First-principles data

Within r2SCAN+D3(BJ), GaBSi₄P₂ (space group I4̄) is found to have a calculated band gap of 0.46 eV.

Within r2SCAN meta-GGA, the neutral Li interstitial in SnGe₁₅ (space group Cm) (48-site supercell) is found to have a largest shift of a host atom of 0.073 Å.

Within HSE06 hybrid DFT, Na₂LaSbTe₂S₂ (space group P2/m) is found to have a volume of 29.3 Å³/atom.

A sheet of CdAt2 was studied in HSE06 hybrid DFT, where its ionization energy equals 6.41 eV.

A Cd-on-Cu substitution in Hf₆PdCu (space group C2/m) (substitution level 1/4) was studied in HSE06 hybrid DFT, where its substitution energy equals 0.30 eV.

Within PET-OMat-S (machine-learned potential), Ga substituting for Al (site 5 of 5) in CoNiCu3Al5 (space group P4mm) (1 in 20) is found to have a substitution energy of 0.57 eV.

Within r2SCAN meta-GGA, a Ga-on-Al substitution (site 2 of 3) in La₂PtPd₃Al₄ (space group P4̄m2) (substitution level 1/16) is found to have a lattice constant a of 4.393 Å, a lattice constant c of 10.19 Å, a mean distance from the doped site to its 4 nearest neighbours of 2.576 Å and a change in volume per atom of -0.037 %.

Within TM, a nanosheet of PtTeSe₄ (space group P1̄) (2 ML) is found to have an electron affinity of 4.70 eV.

Within MS-B86bl, a Zn-on-Mn substitution in HMnOCl (space group Cmc2₁) (substitution level 1/8) is found to have a net spin moment of the cell of 5 μB and a largest spin moment on one atom of 4.555 μB.

The (110) face of IrGeP (space group Pmn2₁) (thickness t = 10.1 Å) was studied in r2SCAN meta-GGA, where its mean distance to the nearest neighbour equals 2.327 Å, its distance between the film's outermost nuclei equals 8.640 Å and its shortest distance between two atoms equals 2.237 Å.

The (010) face of MgZn₃SeTe₃ (space group Cm) (thickness t = 10.7 Å) was studied in DFT (PBEsol), where its surface energy equals 0.28 J/m2.

Within MACE-MPA-0 (machine-learned potential), a neutral Cs vacancy in CsUTiTe₅ (space group Pmma) (relative to the pure elements, supercell of 32 atoms) is found to have a formation energy of 2.35 eV.

KNa₄I₅ (space group I4/mmm) was studied in HSE06 hybrid DFT, where its calculated smallest direct gap equals 4.580 eV.

Within vdW-DF2, a Sn-on-Zn substitution (8-fold site) in Au₅AgZn₄ (space group P4/mmm) (substitution level 1/16) is found to have a density of states within about 0.4 eV of the Fermi level of 0.272 states/eV per atom.

Zr₃Zn₄In₂ (space group C2/m) was studied in PET-OMat-S (machine-learned potential), where its lowest optical phonon at the zone centre (negative if imaginary) equals 59.78 cm⁻¹.

Within DFT-LDA, the (111) face of In₃Sn (space group Pm3̄m) (thickness t = 10.8 Å) is found to have a work function of 4.02 eV.

Within DFT (PBEsol), a neutral Sb vacancy (site 5 of 5) in Ga₄Al₂AsSb₅ (space group P1) (relative to the pure elements, supercell of 36 atoms) is found to have a formation energy of 2.71 eV.

Within r2SCAN meta-GGA, a neutral N vacancy in CuH₃NCl (space group I2₁3) (48-site supercell) is found to have a mean outward shift of the defect site's first shell of neighbours of -0.263 Å and a largest shift of a host atom of 1.359 Å.

Within r2SCAN+rVV10, the neutral B interstitial in CaY₆Se₈ (space group Fm3̄m) (relative to the pure elements, supercell of 60 atoms) (remark: doubtful) is found to have a formation energy of 2.17 eV.

Fe substituting for Zn (next to 1 Se and 3 Te) in MgZn3Se2Te2 (space group P3m1) (1 in 12) was studied in MACE-MPA-0 (machine-learned potential), where its substitution energy equals 1.59 eV.

Within MS0, PdIn (space group Pm-3m) is found to have a density of states within about 0.4 eV of the Fermi level of 0.317 states/eV per atom.

Within HSE06 hybrid DFT, ZnGa₃Al₁₂ (space group P4/mmm) is found to have a density of states within about 0.4 eV of the Fermi level of 0.358 states/eV per atom.

An Ag-on-Cu substitution in Mg₂CuInS₄ (space group I4̄2m) (substitution level 1/4) was studied in DFT-LDA, where its calculated widest gap near the Fermi level equals 1.028 eV and its calculated gap between filled and empty levels equals 1.028 eV.

Within optB88-vdW, the (010) face of Pb₄SnSSe₄ (space group C2/m) (thickness t = 6.4 Å) (remark: doubtful: it includes the strain energy of another functional's geometry) is found to have a surface energy of 0.70 J/m2.